Compound; Symmetry; System; Theory; one-dimensional root-mean-square displacement of tellurium at 298 K from dispersion-corrected r2SCAN [Å]
ordered PbTe0.5Se0.5; R-3m; -; r2SCAN+rVV10, harmonic; 0.1045
Sc2SbTe; R-3m; element: Te; r2SCAN+rVV10, harmonic; 0.09
Sc4SiTe3; P2/c; -; r2SCAN+rVV10, harmonic; 0.0876
Y5SbTe4; I4/m; element: Te; r2SCAN+rVV10, harmonic; 0.0961